Calculated properties

crystal, space group, system, theory, remark, formation energy [eV]
AgNiTe2, "R-3m, No. 166", "neutral Te monovacancy, 28-atom cell, from the pure elements", hybrid DFT (HSE06), doubtful: it includes the strain energy of another functional's geometry, 0.72
Co2Pd, "P-62m, No. 189", "neutral Co monovacancy (next to 6 Co and 6 Pd), 36-atom cell, Pd-rich", optPBE-vdW, doubtful: it includes the strain energy of another functional's geometry, 1.57
W2AgCuAl8, "P312, No. 149", "neutral W monovacancy (next to 9 Al and 3 Cu), 36-atom cell, from the pure elements", DFT (PBEsol), -, 1.27
PdNi2Ge4, "R-3m, No. 166", "neutral Ge monovacancy (6-fold site), 28-atom cell, from the pure elements", rev-vdW-DF2, doubtful: it includes the strain energy of another functional's geometry, 1.80
Hg4SSe2Te, "P1, No. 1", "neutral Se monovacancy (site 1 of 2), 32-atom cell, from the pure elements", vdW-DF2, doubtful: it includes the strain energy of another functional's geometry, 0.37
In2AsSb, Pm, "neutral Sb-on-In antisite (site 3 of 6), 24-atom cell, from the pure elements", PBEsol+D3(BJ), doubtful: it includes the strain energy of another functional's geometry, 1.50
AgCu2Al, "P4mm, No. 99", "neutral Cu monovacancy (9-fold site), 32-atom cell, from the pure elements", BEEF-vdW, doubtful: it includes the strain energy of another functional's geometry, 0.43
CuAuSn, F-43m, "neutral Sn vacancy, 24-atom cell, from the pure elements", DFT (r2SCAN), -, 1.64
FeCo3Al2, "P4/mmm, No. 123", "neutral Co monovacancy (14-fold site), 24-atom cell, from the pure elements", vdW-DF2, doubtful: it includes the strain energy of another functional's geometry, 0.77
TaW3SSe7, "Pm, No. 6", "neutral Se monovacancy (site 1 of 7), 24-atom cell, from the pure elements", DFT (r2SCAN), doubtful: it includes the strain energy of another functional's geometry, 3.26
Sc5Pd4Au, "P4/mmm, No. 123", "neutral Sc monovacancy (site 2 of 3), 40-atom cell, from the pure elements", DFT (r2SCAN), doubtful, 2.44
Ba6S5Te, C2/m, "neutral H interstitial, 36-atom cell, from the pure elements", DFT-LDA, doubtful: it includes the strain energy of another functional's geometry, 1.31